{"compound": "ZrZn4", "space_group": "Fm-3m, No. 225", "method": "r2SCAN", "bare conduction-electron plasma energy Ep [eV]": 2.37, "lowest bulk plasmon energy [eV]": 14.77, "solar energy absorption of an opaque layer [%]": 44, "fraction of daylight transmitted by a 10-nm-thick film [%]": 22, "interband ε2 averaged over 800–2500 nm": 41}
{"compound": "Sr6In5Sn", "space_group": "Cmmm, No. 65", "method": "r2SCAN", "bare conduction-electron plasma energy Ep [eV]": 4.24, "lowest bulk plasmon energy [eV]": 10.37, "negative of the ratio of the real to the imaginary part of the permittivity at 633 nm": 0.84, "solar energy absorption of an opaque layer [%]": 34, "fraction of daylight transmitted by a 10-nm-thick film [%]": 39, "hyperbolic window width [eV]": 0.00}